tetragonal Sn2P (I41/amd), (001)-plane biaxial strain: +0.75% | DFT-PBEsol | cell length a: 5.524 Å | lattice constant c: 9.045 Å | D_calc: 6.460 g/cm^3 | mean NN distance: 2.739 Å | shortest Sn–neighbor distance in the first coordination shell: 2.739 Å | maximum first-shell bond length around tin: 3.055 Å